{"compound": "ordered Ga0.5Al0.5", "space_group": "Cmmm", "method": "PET-OMAD-S (machine-learned potential)", "formation energy [eV/atom]": 0.0}
{"compound": "NiCu2Al", "space_group": "P2/m", "method": "DFT (LDA)", "volume [Å³/atom]": 11}
{"compound": "ordered In0.5Ga0.5Te", "system": "2D slab", "method": "DFT-PBEsol", "remark": "doubtful", "mean electron effective mass [m_e]": 0.12}
{"compound": "SnGeO3", "space_group": "R32", "method": "DFT-PBE", "calculated band gap [eV]": 0.7}
{"compound": "TiS2", "system": "2D slab", "method": "DFT-HSE06", "ionization energy [eV]": 6.2}
{"compound": "YLuO3", "space_group": "P3m1", "method": "SevenNet-l3i5+D3(BJ) (machine-learned potential)", "lowest optical phonon at the zone centre (negative if imaginary) [cm⁻¹]": 115.9}
{"compound": "zinc-blende ZnS", "space_group": "F-43m", "system": "sheared by +3.6% between the [001] and [110] axes", "method": "DFT-PBEsol", "mean distance to the nearest neighbour [Å]": 2.310, "shortest distance from Zn to its first shell of neighbours [Å]": 2.310, "longest distance from Zn to its first shell of neighbours [Å]": 2.330}
{"compound": "ScPb2SbO6", "space_group": "Imm2", "method": "DFT (LDA)", "volume [Å³/atom]": 13}
{"compound": "AlWCAs", "space_group": "P3m1", "method": "PET-OMAD-S (machine-learned potential)", "shear modulus (Hill average) [GPa]": 24.30, "Young's modulus (Hill average) [GPa]": 69.08, "elastic constant C11 [GPa]": 200.0, "elastic constant C12 [GPa]": 175.4, "elastic constant C13 [GPa]": 99.04, "elastic constant C33 [GPa]": 189.8}
{"compound": "Sc2O3", "space_group": "C2/m", "method": "rigid-ion Morse (force field)", "energy relative to the Pna21 structure [meV/atom]": 8.20}
{"compound": "K2SnF6", "space_group": "Fm-3m", "method": "DFT-r2SCAN", "density [g/cm³]": 3.486, "mean distance to the nearest neighbour [Å]": 2.196, "lattice constant a [Å]": 8.398, "mean distance from the Sn site to its 6 nearest neighbours [Å]": 1.975}
{"compound": "Ti2NbN3", "space_group": "I4/mmm", "system": "ε_biax = +2.4% in the (001) plane, all other strains zero", "method": "DFT-PBEsol", "mean distance to the nearest neighbour [Å]": 2.100, "shortest distance from Nb to its first shell of neighbours [Å]": 2.167, "longest distance from Nb to its first shell of neighbours [Å]": 2.189}
{"compound": "V3Ga", "space_group": "Cmmm", "measured": "V3Ga (β, Cr3Si type, Pm-3n): band gap = 0 eV (a metal, no gap)", "method": "DFT (LDA)", "calculated band gap [eV]": 0.0}
{"compound": "Si-XII", "system": "under 7.5 GPa pressure", "method": "PET-OMAD-S (machine-learned potential)", "lowest optical phonon at the zone centre (negative if imaginary) [cm⁻¹]": 46.14}
{"compound": "ZnSiN2", "space_group": "P3m1", "system": "+1.5% biaxial strain in the (0001) plane, other dimensions held", "method": "PET-OMat-S (machine-learned potential)", "lowest optical phonon at the zone centre (negative if imaginary) [cm⁻¹]": 181.0}
{"compound": "Sc3Al2InN6", "space_group": "C2/m", "method": "DFT-PBEsol", "lattice constant a [Å]": 9.817, "lattice constant b [Å]": 4.383, "lattice constant c [Å]": 6.212, "density [g/cm³]": 5.082, "mean distance to the nearest neighbour [Å]": 2.106, "β of the conventional cell [°]": 108.6}
{"compound": "NaNiSe2", "space_group": "C2/c", "system": "(001)-plane biaxial strain: -2%", "method": "DFT-PBEsol", "longest distance from Ni to its first shell of neighbours [Å]": 2.312, "strain normal to the (001) plane [%]": 2.181}
{"compound": "CaMg7Sn4", "space_group": "P-43m", "method": "PET-OMAD-S+D3(BJ) (machine-learned potential)", "remark": "without LO-TO splitting", "highest zone-center phonon frequency [cm-1]": 264}
{"compound": "WTe2", "system": "sheet", "method": "PBE0@PBE", "ionization energy [eV]": 5.2}
{"compound": "Ga6Te2Se3S", "space_group": "Cm", "method": "PBE+D3(BJ)", "mean electron effective mass [m_e]": 0.14}
{"compound": "Si2GeSn", "space_group": "P-4m2", "system": "-3% uniaxial strain along [001], other dimensions held", "method": "DFT (LDA)", "lowest optical phonon at the zone centre (negative if imaginary) [cm⁻¹]": 63.74}
{"compound": "Ni2GeSi", "space_group": "Pmn21", "system": "-2% biaxial strain in the (001) plane", "method": "PET-OMat-S (machine-learned potential)", "volume [Å³/atom]": 13}
{"compound": "ZrTiNb4N6", "space_group": "C2", "system": "under 9 GPa pressure", "method": "DFT-r2SCAN", "volume [Å³/atom]": 10}
{"compound": "YIn5N6", "space_group": "P-3m1", "method": "DFT-r2SCAN", "volume [Å³/atom]": 13}
{"compound": "MgZnSn2O6", "space_group": "R3", "method": "DFT-PBE", "mean electron effective mass [m_e]": 0.23}
{"compound": "TiCrBi", "space_group": "P-62m", "method": "DFT-PBE", "remark": "doubtful", "formation energy [eV/atom]": 0.3}
{"compound": "Ta3SnS6", "space_group": "P6_3/mcm", "system": "ε_biax = +2% in the (11-20) plane, all other strains zero", "method": "DFT-PBE", "density of states within about 0.4 eV of the Fermi level [states/eV per atom]": 0.258}
{"compound": "ordered InSe0.5S0.5", "system": "2D slab", "method": "DFT-r2SCAN", "remark": "doubtful", "ionization energy [eV]": 6.3}
{"compound": "Ni3Au", "space_group": "Imm2", "measured": "Ni0.75Au0.25 (alloy, Fm-3m): saturation moment per atom = 0.32 μB (quenched solid solution, from saturation magnetisation extrapolated to 0 K)", "method": "DFT (LDA)", "net magnetic moment [μB/atom]": 0.4}
{"compound": "TiSn3S8", "space_group": "Pm", "method": "rev-vdW-DF2", "formation energy [eV/atom]": -0.7}
{"compound": "SnSi2O6", "space_group": "C2/c", "system": "(100)-plane biaxial strain: -0.5%", "method": "DFT-PBEsol", "lattice constant a [Å]": 9.753, "lattice constant b [Å]": 8.897, "lattice constant c [Å]": 5.351, "density [g/cm³]": 4.109, "mean distance to the nearest neighbour [Å]": 1.667, "shortest distance from O to its first shell of neighbours [Å]": 1.607}
{"compound": "Co2Ni2SiGe3", "space_group": "Pm", "method": "DFT (LDA)", "volume [Å³/atom]": 12}